Calculated properties

With DFT (PBEsol), we obtain for the 180° DW on (100) in o-HfO2 (Pca21) (with the tetragonal pattern reversed and the polar layers in register, strained across the polar axis by 0% along a and +1.5% along b) (remark: not checked against measurements) a domain-wall energy of 291.5 mJ/m², a coherent wall-motion barrier per step with O passing through the cation plane of 24.0 mJ/m² and a change in polarisation across the wall, with O crossing the cation plane of 136.3 μC/cm2.